DFT results

| Compound | System | Method | Remark | Piezoelectric strain constant d$_{33}$ [pm/V] | Piezoelectric strain constant d$_{31}$ [pm/V] | Piezoelectric strain constant d$_{15}$ [pm/V] | Effective d33,f of a film clamped by its substrate, along c [pm/V] |
|---|---|---|---|---|---|---|---|
| wurtzite Zn$_{0.67}$Mg$_{0.33}$O doped with Al (8.33% of cation sites), charge-compensated by cation vacancies (4.17% of cation sites) | stress-free, Zn$_{26}$Mg$_{16}$Al$_4$O$_{48}$ SQS supercell, one configuration, monodomain | hybrid DFT (HSE06) | the same calculation in r2SCAN+rVV10 missed its lab check | 17.9 | -7.3 | -8.9 | 9.48 |